vacant N site near the interface of Si3N4 on both polar faces of Al0.25Ga0.75N, depth 3.3 Å in Al0.25Ga0.75N, interface 2 = N-polar (000-1) Al0.25Ga0.75N meeting Si3N4, 1 Al + 3 Ga nearest neighbours / HSE06 (remark: one site in one model; this method missed its lab check) / one third of the trace of the 69Ga hyperfine tensor A, atom with the most spin, charge state +2 198.9 MHz
HNMe2 adsorbed on fluorinated rutile SnO2(110), with 4.7 terminal F and 4.7 bridging F per nm², molecular adsorbate, areal density 0.78 nm⁻² / RPBE-D3//r²SCAN+rVV10 (remark: not checked against measurements; the gap nearly closes, so it's sensitive to the cell and method; depends on the slab's thickness) / adsorption energy E_ads (negative = exothermic) -1.18 eV
bare (0001)-oriented ruthenium surface, ordered monolayer of the phosphonic acid C12H11O3P (R-PO(OH)2 → RPO3H* + ½ H2, R = biphenyl-4-yl), 3.17 molecules per square nanometre, with 1 in the computational cell / BEEF-vdW on rev-vdW-DF2 geometries (remark: this kind of calculation missed its lab check; such changes were mostly too negative) / Φ_coated − Φ_uncoated -1.36 eV
gaseous Ir(N2), name: (dinitrogen)iridium / ωB97X-D3(BJ) / center-to-ligand Ir-N separation 1.835 angstrom
Al in Fm-3m, (111) cleavage with Rh replacing Al atoms at the fracture plane, Rh areal density 3.63 nm⁻², i.e. 1 per 4 in-plane primitive cells, uncharged cell, interlayer spacing 2.30 Å at the cut / r²SCAN+rVV10 on r²SCAN geometries (remark: not checked against measurements) / relaxed cleavage energy (sum over both faces) 2.28 J/m2
a-InGaO (In:Ga = 3:1), O atom (bonded to 3 In and 1 Ga; 2.70 Å from the defect) at an O vacancy holding one H (charge -1; as H on metal; the missing O was bonded to 3 In and 1 Ga; nearest metals Ga at 1.6 Å, In at 2.3 Å, In at 2.6 Å, In at 3.0 Å and In at 3.6 Å) / r²SCAN (remark: not checked against measurements; a learned potential made the glass; it may ionize in a larger cell; metals trap two of the electrons, and in HSE06 such forms are almost never as stable as charge +1; without the cell's charged background, about 0.2 eV higher per unit of positive charge; with the core hole its sign may differ) / ΔEB(O 1s, initial state) with respect to the pristine-film O average 0.39 eV / initial-state O 1s core-level binding energy shift relative to the same atom in the defect-free structure 0.07 eV
baddeleyite-type HfO2, Si-F pair (Si_{Hf}–F_{O}), charge -1, on the O site with 4 Hf at 2.14 to 2.25 Å, atom: F with 3 Hf at 2.17 to 2.27 Å, 3 O at 2.41 to 2.56 Å and 1 Si at 2.69 Å, part of the defect / r²SCAN / net Bader charge on F in the ground state -0.80 e
amorphous In-Ga-Zn-O (In:Ga:Zn = 1:3:2), O atom (bonded to 2 Ga and 2 Zn; to 2 Ga and 1 Zn without the defect; 3.13 Å from the defect) at an O vacancy holding one H (charge -1; as H on metal; the missing O was bonded to 1 In, 1 Ga and 1 Zn; nearest metals Zn at 1.8 Å, In at 2.3 Å, Ga at 2.8 Å, Zn at 3.2 Å and Ga at 3.5 Å) / LAK on r²SCAN geometries (remark: such values missed their lab check; a learned potential made the glass; metals trap two of the electrons, and in HSE06 such forms are almost never as stable as charge +1; includes a lasting rearrangement of the glass) / ¹⁷O quadrupole coupling constant (C_Q) 4.17 MHz